First-principles data

ordered Ge$_{0.7}$Si$_{0.3}$ (R3m, rhombohedral) by GFN1-xTB (tight binding) -> computed E$_{LUMO}$ − E$_{HOMO}$ 0.131 eV
ordered In$_{0.75}$Al$_{0.25}$P (R3m, rhombohedral), $\mathrm{Fe_{Al}}$, 1-in-4 replacement by GGA-PBEsol (remark: doubtful: the moment doesn't fit the electron count, so bands are partly filled on this k-mesh) -> computed E$_{LUMO}$ − E$_{HOMO}$ 0.000 eV
LaTaO4 (Cmc21), Ru substituting for Ta, 1 in 4 by HSE06@PBE -> computed E$_{LUMO}$ − E$_{HOMO}$ 2.394 eV, net μ$_{spin}$ per cell 3 Bohr magnetons, largest atomic spin magnetic moment 1.887 Bohr magnetons
Ge (P-3m1), Sn substituting for Ge, 1 in 36 by GGA-PBEsol -> computed E$_{LUMO}$ − E$_{HOMO}$ 0.000 eV